Computed values

We ran GFN1-xTB (tight binding) on ordered GaSb₀.₂₅P₀.₇₅ (P6₃mc, No. 186) and found that its G_Hill is 33.72 GPa, its VRH-averaged elastic modulus E is 86.51 GPa, its C11 is 114.6 GPa, its C12 is 47.25 GPa, its C13 is 34.43 GPa and its C33 is 136.6 GPa.
We ran r2SCAN meta-GGA on VMo₂NbO₈ (P2/m, No. 10) ((100) in-plane biaxial strain of -0.5%) and found that its maximum first-shell O–neighbour separation r_max is 2.042 Å and its strain perpendicular to the (100) plane is 0.599 %.
When Sr2Ag2SeTeF2 (Cmm2) is calculated with GGA-PBEsol, the reciprocal of the direction-averaged inverse hole effective mass is 0.463 m_e, the G_Hill is 25.34 GPa, the VRH-averaged elastic modulus E is 66.13 GPa, the frequency of the highest optical mode at Γ in the computed cell is 294.0 cm-1, the energy relative to the P4mm ordering is 2.183 meV/atom and the VRH Poisson's ratio is 0.305.
We ran HSE06 hybrid DFT on Mn2AlZn (P4/mmm) (remark: doubtful) and found that its bulk modulus B is 81 GPa.